Crystal & Case & Functional & Remark & Lowest single-hop barrier (charge -1, H moves among the metals) [eV] \\
\hline
interstitial hydrogen in low-density amorphous InGaZnO$_4$ (5.24 g/cm³) & mean over sites & HSE06 & a learned potential made the glass; not checked against measurements; in r2SCAN it would probably ionise first at some sites & 0.72 \\